First-principles data

3C-SiC, Al interstitial, charge state +3, free-carrier scattering neglected | PBEsol (partly with r2SCAN force constants) + T-matrix and Boltzmann transport (remark: the same calculation in r2SCAN missed its lab check on dopants that give free carriers; the defect's scattering is probably a little low; may not be converged in the phonon mesh) | lattice thermal conductivity at 300 K (1e17 defects/cm³) 482 W/(m K) | lattice thermal conductivity at 300 K (1e18 defects/cm³) 474 W/(m K) | lattice thermal conductivity at 300 K (1e19 defects/cm³) 418 W/(m K) | lattice thermal conductivity at 300 K (1e20 defects/cm³) 264 W/(m K) | lattice thermal conductivity at 300 K (1e21 defects/cm³) 124 W/(m K)